Computed values

Crystal, Symmetry, Theory, Result
Na3GeS3, "P21/c, No. 14", r²SCAN, convex hull distance ΔE_hull 0.0 meV atom⁻¹; cohesive energy E_c 3.39 eV/atom; D_calc 2.50 g/cm^3
RuTa4, "I4/m, No. 87", r²SCAN, elastic stiffness constant C11 323 GPa; elastic stiffness constant C12 170 GPa; elastic stiffness constant C13 186 GPa; elastic stiffness constant C33 347 GPa; elastic stiffness constant C44 87.0 GPa; elastic stiffness constant C66 89.3 GPa
Ga3Fe2La, "Cmcm, No. 63", r²SCAN, average volume per atom 17.8 A^3/atom
C8H20F6N4O6PRh2, P-1, r²SCAN+rVV10, calculated bandgap energy 0.67 eV
BiAuNa2, "Cmcm, No. 63", HSE06, calculated E_g (direct) 0.69 eV; calculated fundamental gap including spin–orbit effects 0.37 eV; calculated lowest direct energy gap with spin–orbit effects 0.41 eV
GaZn3Th, "I4mm, No. 107", r²SCAN, spectral width of the hyperbolic regime 0.00 eV; average interband ε₂ between 800 and 2500 nm 29
In4AuPt3Sr2, "P-4m2, No. 115", r²SCAN, CIELAB lightness 85; a* -2; CIELAB yellow-blue coordinate b* 10; C* value in CIELAB color space 10
AuYSi3, "P2/m, No. 10", r²SCAN, Y-4d N(E_F) per eV per Y atom 0.43; Au-5d N(E_F) per eV per Au atom 0.060; Si-3p N(E_F) per eV per Si atom 0.18
PtSrAs, "P63/mmc, No. 194", r²SCAN, ρλ along the worst axis 79.1 ×10⁻¹⁶ Ω m²
MgAg4Zn2Ga2, C2/m, r²SCAN, bulk modulus B_0 84 GPa
C10H12N2O8S2, P-1, r²SCAN+rVV10, electron effective mass m_n* (density of states) 9.8 m_0; effective density of states for electrons at T = 300 K 7.7e+20 cm⁻³; ΔE to next CB 0.24 eV; DOS effective mass m*_DOS (holes) 21 m_0; 300 K effective density of valence-band states N_V 2.4e+21 cm⁻³; VB1–VB2 splitting 0.09 eV
Co2CdF6, "P-31m, No. 162", r²SCAN+U, in-plane (ab) electron effective mass 0.49 m_0; electron effective mass along the c axis 0.52 m_0
GaInMn2O6, "R3, No. 146", r²SCAN+U, bulk modulus B_0 190 GPa
Ir4NiMo5, "P4/mmm, No. 123", r²SCAN, bare Drude plasma energy 6.32 eV; minimum unscreened plasma energy over polarizations 4.50 eV; localised surface plasmon Q factor (−ε_1/ε_2) for 633 nm light 0.09; solar absorptivity of the opaque material 33 %; visible light transmittance of a 10 nm film 12 %; spectral width of the hyperbolic regime 0.00 eV
WCr2F8, "P-1, No. 2", r²SCAN+U, valence-band separation E_v1 − E_v2 within the VBM spin channel 0.00 eV
MgLa5, "C2/m, No. 12", r²SCAN, d_NN(La–Mg) 3.38 Å; closest La–La contact distance 3.58 Å